NiVHf2Si4 (Pm, no. 6) by DFT-LDA (remark: doubtful: it includes the strain energy of another functional's geometry) -> ΔH_f -0.47 eV/atom